Relaxed structures from a DFT study of Si on Al's site next to a vacancy of O in LaAlO3 (R-3c)

They can include metastable forms and reference structures, such as a clean host or a free molecule. Learned potentials proposed many of the starting structures, and made any amorphous part.

A periodic cell (Al31La32O95Si, charge +1), relaxed in DD-r2SCAN (22.6% exact exchange):
159
Lattice="0 0 -13.0462 0 -12.3347 4.3487 -10.6821 6.1673 4.3487" pbc="T T T"
Al 0.001 -6.166 -10.871
Al -2.666 -1.539 -10.869
O -1.258 -7.068 -9.783
La -2.664 -4.627 -9.781
O -0.112 -4.639 -9.755
O -3.929 -2.447 -9.783
O -1.255 -2.219 -9.812
La -5.339 0.003 -9.783
O -2.785 -0.02 -9.748
Al 0.001 -12.332 -8.688
O -1.414 -8.571 -7.581
La -5.343 -6.166 -7.607
La -0.002 -6.164 -7.612
O -2.552 -6.143 -7.638
O -4.086 -3.948 -7.583
O -6.754 -3.716 -7.608
O -1.409 -3.709 -7.605
La -8.012 -1.538 -7.605
O -5.226 -1.519 -7.646
La -2.686 -1.546 -7.617
O -6.749 0.68 -7.581
O -1.36 0.692 -7.592
O -9.424 0.904 -7.609
O -4.063 0.899 -7.602
O -7.895 3.103 -7.637
La -5.339 3.081 -7.614
O -9.417 5.318 -7.56
Al -0.012 -9.249 -6.53
Al -2.672 -4.625 -6.52
Al -5.34 0 -6.521
Al -0.044 -0.04 -6.482
Al -8.007 4.617 -6.531
O -3.925 -9.929 -5.465
O -6.601 -5.301 -5.462
O -1.256 -5.312 -5.467
O -9.272 -0.68 -5.457
O -3.93 -0.678 -5.463
O -1.246 -10.154 -5.438
O -5.464 -7.728 -5.405
La -2.67 -7.708 -5.432
O -0.103 -7.749 -5.4
O -9.269 -5.532 -5.434
O -3.933 -5.524 -5.425
O -8.136 -3.105 -5.403
La -5.34 -3.086 -5.438
O -2.793 -3.107 -5.403
La 0 -3.108 -5.426
O -6.598 -0.908 -5.43
O -1.268 -0.909 -5.427
La -8.012 1.54 -5.434
O -5.461 1.526 -5.408
O -9.261 3.749 -5.425
Al -2.663 -10.789 -4.351
Al -5.345 -6.168 -4.344
Al 0.001 -6.178 -4.344
Al -8.012 -1.544 -4.343
Al -2.677 -1.545 -4.343
Al -10.68 3.09 -4.348
O -2.547 -9.233 -3.291
O -6.761 -6.803 -3.253
O -1.416 -6.799 -3.262
O -10.552 -4.599 -3.28
La -8.015 -4.628 -3.284
O -5.246 -4.609 -3.262
La -2.674 -4.625 -3.26
O -4.088 -2.183 -3.257
O -7.894 0.019 -3.287
La -5.341 0.007 -3.263
O -2.554 0.019 -3.287
O -6.752 2.446 -3.261
La -8.02 4.631 -3.257
O -10.552 4.676 -3.295
O -4.087 -7.033 -3.229
O -6.761 -2.418 -3.215
O -1.417 -2.409 -3.228
O -9.417 -2.191 -3.24
O -9.427 2.228 -3.23
O -4.085 2.227 -3.232
Al -2.664 -7.712 -2.177
Al -5.343 -3.077 -2.175
Al -0.003 -3.084 -2.173
Al -8.012 1.546 -2.175
Al -2.671 1.54 -2.175
La -2.678 -10.785 -1.084
O -0.079 -10.814 -1.102
O -3.929 -8.611 -1.085
O -6.603 -8.372 -1.116
O -1.252 -8.392 -1.119
La -10.679 -6.167 -1.075
La -5.323 -6.181 -1.093
O -2.79 -6.19 -1.055
La -0.003 -6.168 -1.087
O -1.269 -3.985 -1.087
O -9.224 -3.809 -1.065
O -3.961 -3.771 -1.104
O -5.473 -1.578 -1.051
O -0.116 -1.561 -1.052
La -8.015 -1.523 -1.092
La -2.668 -1.544 -1.085
O -9.273 0.64 -1.086
O -3.932 0.633 -1.087
O -6.602 0.86 -1.114
O -8.133 3.067 -1.057
La -5.341 3.081 -1.086
O -8.114 -6.121 -1.014
O -6.682 -4.015 -1.028
Al -5.346 -9.245 0.001
Si -8.012 -4.628 0.003
Al -2.675 -4.627 0.003
Al -5.345 -0.004 0.001
O -7.908 -3.13 1.017
La -0.002 -12.331 1.108
O -1.408 -9.903 1.068
O -5.235 -7.669 1.051
La -2.667 -7.71 1.088
O -1.416 -5.488 1.119
O -6.799 -5.443 1.069
O -4.093 -5.264 1.09
La -10.671 -3.107 1.089
La -5.324 -3.074 1.1
O -2.557 -3.062 1.058
La -0.003 -3.081 1.088
O -9.418 -0.88 1.115
O -4.087 -0.863 1.121
O -6.763 -0.658 1.081
O -1.415 -0.635 1.085
La -8.01 1.547 1.089
La -2.676 1.543 1.085
O -10.559 1.559 1.06
O -5.229 1.558 1.06
O -6.752 3.767 1.109
O -9.43 3.996 1.078
Al -5.329 -6.168 2.181
Al -8.016 -1.531 2.183
O -1.253 -11.466 3.235
O -6.61 -7.057 3.238
O -9.268 -6.83 3.202
O -3.929 -6.847 3.234
O -6.603 -2.23 3.211
O -9.271 2.409 3.231
O -2.787 -9.271 3.285
La -0.001 -9.248 3.258
La -8.02 -4.631 3.256
O -5.469 -4.648 3.278
O -9.26 -2.447 3.254
O -8.13 -0.018 3.292
O -6.6 2.183 3.261
La -8.01 4.621 3.257
Al -8.012 -7.706 4.344
Al -2.671 -7.708 4.35
Al -10.675 -3.081 4.343
Al -5.347 -3.087 4.345
Al -8.013 1.543 4.35
O -4.084 -8.348 5.435
O -7.895 -6.146 5.401
O -10.562 -1.523 5.406
O -9.428 -3.95 5.463
Al -5.341 -9.25 6.522
Al -8.012 -4.624 6.518

A periodic cell (Al31La32O95Si, charge +3), relaxed in r2SCAN:
159
Lattice="0 0 -13.1111 0 -12.3986 4.3704 -10.7375 6.1993 4.3704" pbc="T T T"
Al -0.004 -6.202 -10.919
La -0.064 -0.025 -9.911
O -1.27 -7.088 -9.832
La -2.666 -4.653 -9.825
O -0.126 -4.649 -9.827
O -3.962 -2.433 -9.832
O -1.276 -2.22 -9.835
La -5.364 0.008 -9.829
O -2.795 -0.002 -9.829
O -6.639 2.208 -9.834
Al -5.364 -3.102 -8.741
Al -8.045 1.554 -8.746
O -1.404 -8.633 -7.663
O -2.54 -6.188 -7.652
O -4.083 -3.985 -7.657
O -5.24 -1.552 -7.655
La -2.719 -1.568 -7.663
O -6.759 0.662 -7.652
O -1.256 0.696 -7.694
O -7.909 3.099 -7.659
La -5.358 3.078 -7.663
La -5.356 -6.206 -7.635
O -1.384 -3.716 -7.626
La -8.051 -1.534 -7.632
O -4.035 0.864 -7.638
O -9.45 5.327 -7.62
Al -0.037 -9.297 -6.57
Al -2.682 -4.646 -6.552
Al -5.359 -0.005 -6.552
Al -8.053 4.614 -6.568
Al -0.113 -0.093 -6.455
O -1.281 -10.17 -5.481
O -3.962 -9.965 -5.462
O -0.103 -7.774 -5.458
La -2.697 -7.744 -5.475
O -9.325 -5.541 -5.459
O -3.965 -5.548 -5.465
O -6.652 -5.308 -5.45
O -1.273 -5.323 -5.461
O -8.193 -3.105 -5.459
La -5.361 -3.1 -5.462
O -2.828 -3.11 -5.455
O -6.645 -0.888 -5.456
O -3.958 -0.66 -5.459
La -8.05 1.531 -5.47
O -5.485 1.56 -5.478
La -2.713 1.567 -5.451
O -9.315 3.765 -5.472
O -5.516 -7.749 -5.446
O -1.297 -0.917 -5.434
O -9.335 -0.675 -5.439
Al -2.663 -10.843 -4.382
Al -10.734 -6.199 -4.37
Al -5.372 -6.196 -4.36
Al -8.046 -1.562 -4.358
Al -2.698 -1.563 -4.356
Al -10.721 3.114 -4.377
Al -5.366 3.097 -4.373
La -8.063 -4.651 -3.356
O -2.559 -9.308 -3.271
La -0.06 -9.21 -3.269
O -4.097 -7.093 -3.27
O -1.391 -6.89 -3.283
O -5.234 -4.652 -3.261
La -2.682 -4.65 -3.28
O -10.588 -4.649 -3.257
O -6.775 -2.462 -3.268
O -1.42 -2.458 -3.266
O -4.096 -2.207 -3.28
La -10.736 0.001 -3.289
O -7.929 -0.016 -3.261
La -5.363 0.002 -3.281
O -2.55 -0.011 -3.267
O -9.452 2.228 -3.277
O -4.082 2.216 -3.289
O -6.76 2.411 -3.28
La -8.015 4.563 -3.273
O -10.528 4.757 -3.32
O -6.798 -6.821 -3.219
O -9.427 -2.262 -3.211
Al -2.681 -7.752 -2.185
Al -5.344 -3.087 -2.205
Al -0.002 -3.099 -2.189
Al -8.05 1.545 -2.184
Al -2.681 1.541 -2.192
O -0.016 -10.839 -1.232
O -3.961 -8.624 -1.085
O -6.653 -8.394 -1.089
O -1.269 -8.417 -1.097
La -5.3 -6.256 -1.119
O -2.807 -6.2 -1.098
La -0.001 -6.184 -1.076
O -6.67 -4.01 -1.07
O -1.269 -3.989 -1.077
O -3.971 -3.758 -1.094
O -5.511 -1.568 -1.095
La -2.682 -1.554 -1.099
La -8.059 -1.488 -1.11
O -0.121 -1.542 -1.096
O -9.336 0.667 -1.094
O -3.965 0.661 -1.092
O -6.66 0.872 -1.081
La -10.734 3.042 -1.071
O -8.181 3.106 -1.099
La -5.36 3.086 -1.084
O -8.267 -6.109 -0.905
O -9.318 -3.911 -0.888
Si -7.899 -4.59 -0.108
Al -2.695 -4.649 -0.001
Al -10.733 -0.004 0
Al -5.373 -0.016 -0.005
O -1.389 -10.004 1.038
O -9.484 4.017 1.045
La -0.003 -12.396 1.143
La -2.669 -7.761 1.099
O -5.267 -7.729 1.085
O -6.989 -5.504 1.077
O -1.431 -5.543 1.104
O -4.161 -5.309 1.061
O -8.034 -3.305 1.082
La -5.311 -3.067 1.128
O -2.576 -3.107 1.099
La -0.004 -3.113 1.084
O -9.442 -0.906 1.084
O -4.093 -0.889 1.097
O -6.793 -0.742 1.071
O -1.404 -0.664 1.092
O -10.599 1.543 1.093
O -5.256 1.53 1.098
La -8.042 1.554 1.1
La -2.706 1.554 1.077
O -6.782 3.76 1.092
Al -5.348 -6.214 2.21
Al -2.684 -1.553 2.184
Al -8.064 -1.529 2.212
Al -5.374 3.096 2.188
O -9.283 -6.782 3.159
O -6.651 -2.235 3.249
O -1.265 -11.5 3.279
O -2.803 -9.298 3.256
La -0.006 -9.289 3.265
O -6.629 -7.082 3.271
O -3.942 -6.858 3.269
O -5.498 -4.652 3.258
O -9.314 -2.413 3.285
O -8.172 0.013 3.272
O -9.32 2.451 3.263
La -8.049 4.638 3.265
La -8.01 -4.619 3.369
Al -8.043 -7.739 4.352
Al -2.677 -7.745 4.363
Al -10.717 -3.096 4.354
O -4.093 -8.415 5.459
O -7.921 -6.199 5.456
O -9.463 -3.998 5.457
O -6.777 -3.763 5.459
O -10.61 -1.556 5.469
O -9.46 0.885 5.463
Al -8.052 -4.651 6.557

A periodic cell (Al31La32O95Si, charge +2, net moment 1 μB), relaxed in r2SCAN:
159
Lattice="0 0 -13.1111 0 -12.3986 4.3704 -10.7375 6.1993 4.3704" pbc="T T T"
O -1.419 -0.632 -12.014
Al -0.002 -6.198 -10.923
Al -2.681 -1.547 -10.923
O -1.258 -2.223 -9.859
La -0.03 -0.012 -9.857
O -1.257 -7.112 -9.829
La -2.672 -4.651 -9.826
O -0.122 -4.661 -9.804
O -3.947 -2.461 -9.831
La -5.366 0.006 -9.829
O -2.803 -0.018 -9.8
O -6.627 2.186 -9.831
O -2.55 -6.174 -7.677
La -0.001 -6.196 -7.654
La -2.711 -1.558 -7.656
O -5.248 -1.532 -7.681
O -7.921 3.119 -7.676
La -5.365 3.089 -7.657
O -1.425 -8.625 -7.623
La -5.366 -6.2 -7.64
O -4.11 -3.977 -7.627
O -1.415 -3.711 -7.637
La -8.053 -1.539 -7.637
O -6.788 0.673 -7.62
O -1.353 0.686 -7.635
O -4.083 0.905 -7.644
O -9.466 5.34 -7.593
Al -0.021 -9.296 -6.564
Al -2.686 -4.649 -6.553
Al -5.367 0 -6.553
Al -8.05 4.633 -6.564
Al -0.082 -0.065 -6.482
O -1.246 -10.209 -5.461
O -3.94 -9.969 -5.491
La -2.687 -7.747 -5.465
O -9.312 -5.562 -5.456
O -3.949 -5.568 -5.46
O -6.634 -5.316 -5.483
O -1.257 -5.334 -5.49
La -5.364 -3.1 -5.464
O -6.629 -0.913 -5.454
O -9.318 -0.677 -5.475
O -3.944 -0.67 -5.491
La -8.053 1.541 -5.465
O -9.302 3.762 -5.454
O -5.511 -7.766 -5.427
O -0.104 -7.792 -5.43
O -8.188 -3.118 -5.437
O -2.822 -3.127 -5.43
La 0 -3.14 -5.446
O -1.275 -0.937 -5.44
O -5.495 1.542 -5.444
Al -2.674 -10.845 -4.374
Al -10.735 -6.196 -4.362
Al -5.372 -6.197 -4.364
Al -8.05 -1.554 -4.362
Al -2.694 -1.557 -4.36
Al -10.731 3.111 -4.37
O -2.554 -9.287 -3.3
La -0.02 -9.281 -3.269
O -1.416 -6.85 -3.282
O -10.592 -4.626 -3.283
La -8.06 -4.648 -3.334
O -5.245 -4.631 -3.286
La -2.683 -4.65 -3.278
O -4.113 -2.179 -3.28
O -7.929 0.012 -3.293
La -5.367 0.009 -3.281
O -2.555 0.016 -3.298
O -4.108 2.231 -3.253
O -6.788 2.456 -3.28
La -8.044 4.613 -3.27
O -10.575 4.727 -3.319
O -4.111 -7.081 -3.246
O -6.805 -6.812 -3.244
O -6.796 -2.444 -3.238
O -1.434 -2.439 -3.238
O -9.457 -2.214 -3.238
O -9.477 2.234 -3.248
Al -2.676 -7.753 -2.187
Al -5.354 -3.087 -2.198
Al -0.002 -3.099 -2.183
Al -2.685 1.548 -2.186
Al -8.053 1.553 -2.184
O -0.079 -10.867 -1.133
La -2.702 -10.837 -1.084
O -3.947 -8.651 -1.087
O -6.637 -8.398 -1.116
O -1.254 -8.426 -1.122
La -5.316 -6.238 -1.112
O -2.807 -6.218 -1.069
La -0.002 -6.194 -1.085
O -6.665 -4.039 -1.059
O -1.258 -4.013 -1.079
O -3.958 -3.772 -1.118
O -5.507 -1.583 -1.064
La -2.68 -1.551 -1.095
O -0.121 -1.562 -1.061
La -8.056 -1.505 -1.106
O -9.318 0.642 -1.089
O -3.949 0.635 -1.09
O -6.637 0.872 -1.114
O -8.184 3.089 -1.071
La -5.365 3.094 -1.087
O -8.211 -6.124 -0.955
O -9.262 -3.856 -1.006
Si -7.944 -4.605 -0.078
Al -5.373 -9.294 0
Al -2.69 -4.648 0.001
Al -10.734 -0.011 0.004
Al -5.372 -0.007 -0.002
O -7.972 -3.213 1.026
La -0.005 -12.394 1.126
O -1.416 -9.954 1.066
La -2.676 -7.754 1.098
O -5.263 -7.707 1.059
O -6.923 -5.48 1.078
O -1.44 -5.53 1.13
O -4.149 -5.283 1.074
La -5.325 -3.072 1.117
O -2.57 -3.081 1.071
La -0.004 -3.101 1.09
O -9.465 -0.902 1.115
O -4.109 -0.874 1.125
O -6.807 -0.683 1.076
O -10.604 1.56 1.071
La -8.048 1.556 1.098
O -5.253 1.558 1.071
La -2.698 1.554 1.085
O -6.795 3.775 1.114
O -9.491 4.028 1.067
Al -5.354 -6.204 2.198
Al -8.06 -1.535 2.201
Al -5.371 3.101 2.187
O -3.939 -6.868 3.247
O -9.299 -6.829 3.192
O -6.635 -2.237 3.221
O -9.307 2.437 3.244
O -1.254 -11.512 3.257
O -2.809 -9.315 3.296
La -0.004 -9.293 3.271
O -6.634 -7.097 3.258
O -5.506 -4.669 3.283
La -8.042 -4.64 3.317
O -9.302 -2.463 3.271
O -8.179 -0.013 3.302
La -8.052 4.642 3.269
Al -8.052 -7.742 4.36
Al -2.683 -7.746 4.369
Al -10.728 -3.098 4.363
Al -5.373 -3.102 4.366
Al -8.052 1.553 4.37
O -7.926 -6.182 5.433
O -10.607 -1.533 5.437
O -4.111 -8.385 5.46
O -9.482 -3.985 5.486
O -6.798 -3.737 5.453
O -9.479 0.915 5.462
Al -8.054 -4.649 6.551

A periodic cell (Al31La32O95Si, charge +1), relaxed in r2SCAN:
159
Lattice="0 0 -13.1111 0 -12.3986 4.3704 -10.7375 6.1993 4.3704" pbc="T T T"
Al 0.001 -6.198 -10.925
Al -2.681 -1.547 -10.924
O -1.255 -2.218 -9.861
O -1.258 -7.116 -9.832
La -2.677 -4.652 -9.829
O -0.128 -4.663 -9.804
La -5.367 0.002 -9.832
O -2.815 -0.021 -9.796
Al 0.001 -12.396 -8.732
O -2.55 -6.175 -7.675
La -2.7 -1.553 -7.655
O -5.237 -1.527 -7.684
O -7.921 3.118 -7.675
La -5.366 3.097 -7.652
O -1.428 -8.627 -7.621
La -5.37 -6.198 -7.645
La -0.002 -6.196 -7.65
O -4.114 -3.981 -7.621
O -6.796 -3.723 -7.647
O -1.424 -3.716 -7.642
La -8.053 -1.545 -7.642
O -6.789 0.671 -7.62
O -1.37 0.685 -7.633
O -9.478 0.921 -7.646
O -4.088 0.917 -7.638
O -9.473 5.333 -7.598
Al -0.014 -9.297 -6.563
Al -2.686 -4.649 -6.553
Al -5.367 0 -6.553
Al -8.048 4.639 -6.564
Al -0.046 -0.042 -6.513
O -1.249 -10.219 -5.468
O -3.94 -9.968 -5.49
La -2.683 -7.749 -5.46
O -3.946 -5.564 -5.452
O -6.628 -5.315 -5.489
O -1.255 -5.326 -5.493
La -5.368 -3.102 -5.465
La 0 -3.125 -5.452
O -6.626 -0.925 -5.458
O -1.269 -0.925 -5.454
O -9.313 -0.671 -5.483
O -3.944 -0.669 -5.488
La -8.053 1.548 -5.461
O -9.302 3.755 -5.453
O -5.507 -7.768 -5.433
O -0.119 -7.79 -5.426
O -8.194 -3.121 -5.43
O -2.823 -3.122 -5.43
O -5.505 1.534 -5.435
Al -2.676 -10.844 -4.374
Al -5.373 -6.201 -4.366
Al 0.001 -6.21 -4.365
Al -8.053 -1.553 -4.364
Al -2.691 -1.553 -4.364
Al -10.736 3.106 -4.37
O -2.543 -9.28 -3.308
O -6.803 -6.828 -3.27
O -1.429 -6.822 -3.278
La -8.057 -4.652 -3.3
O -10.591 -4.622 -3.298
O -5.259 -4.634 -3.276
La -2.689 -4.649 -3.275
O -9.472 -2.19 -3.254
O -4.116 -2.182 -3.273
O -7.919 0.02 -3.303
La -5.369 0.008 -3.279
O -2.552 0.018 -3.303
O -6.794 2.472 -3.277
O -10.593 4.7 -3.312
La -8.062 4.656 -3.273
O -4.115 -7.083 -3.246
O -6.802 -2.443 -3.233
O -1.431 -2.435 -3.245
O -9.483 2.226 -3.247
O -4.113 2.225 -3.249
Al -2.678 -7.752 -2.188
Al -5.371 -3.092 -2.186
Al -0.003 -3.099 -2.184
Al -2.685 1.548 -2.187
Al -8.053 1.554 -2.185
O -0.09 -10.868 -1.112
La -2.691 -10.841 -1.09
O -3.941 -8.67 -1.092
O -6.629 -8.404 -1.123
O -1.251 -8.422 -1.124
La -10.736 -6.199 -1.082
La -5.352 -6.214 -1.098
O -2.82 -6.222 -1.06
La -0.003 -6.199 -1.092
O -1.27 -4.019 -1.095
O -9.27 -3.818 -1.07
O -3.976 -3.778 -1.107
O -5.517 -1.586 -1.057
La -2.683 -1.553 -1.09
O -0.133 -1.569 -1.057
La -8.058 -1.534 -1.096
O -9.315 0.63 -1.092
O -3.945 0.623 -1.093
O -6.629 0.879 -1.119
O -8.192 3.082 -1.062
La -5.369 3.097 -1.092
O -8.169 -6.155 -1.022
O -6.712 -4.047 -1.033
Al -5.374 -9.293 0.001
Si -8.053 -4.653 0.003
Al -2.689 -4.651 0.004
Al -5.373 -0.005 0.001
O -7.937 -3.144 1.025
La -0.002 -12.394 1.114
O -1.422 -9.944 1.071
O -5.245 -7.709 1.055
La -2.68 -7.75 1.093
O -6.836 -5.483 1.075
O -1.43 -5.53 1.123
O -4.119 -5.279 1.097
La -10.727 -3.12 1.094
La -5.353 -3.091 1.106
O -2.554 -3.077 1.063
La -0.003 -3.097 1.094
O -9.474 -0.896 1.121
O -4.115 -0.88 1.126
O -6.806 -0.649 1.087
O -1.429 -0.624 1.092
O -10.598 1.567 1.065
La -8.052 1.555 1.094
O -5.24 1.566 1.066
La -2.691 1.551 1.09
O -6.794 3.773 1.113
O -9.486 4.03 1.084
Al -5.355 -6.2 2.193
Al -8.058 -1.538 2.195
O -9.309 -6.853 3.218
O -6.63 -2.228 3.227
O -9.313 2.434 3.248
O -1.253 -11.512 3.251
O -2.816 -9.319 3.3
La -0.001 -9.297 3.274
O -6.638 -7.106 3.254
O -3.943 -6.87 3.251
La -8.061 -4.654 3.273
O -5.511 -4.673 3.295
O -9.301 -2.469 3.272
O -3.942 -2.473 3.279
O -8.187 -0.017 3.308
O -6.628 2.182 3.276
La -8.052 4.644 3.273
Al -8.053 -7.746 4.365
Al -2.685 -7.748 4.371
Al -10.729 -3.097 4.365
Al -5.375 -3.103 4.367
Al -8.054 1.551 4.371
O -7.92 -6.178 5.428
O -10.602 -1.531 5.434
O -4.111 -8.38 5.462
O -9.485 -3.984 5.49
Al -5.369 -9.298 6.555
Al -8.054 -4.648 6.551
O -9.31 -5.574 7.649
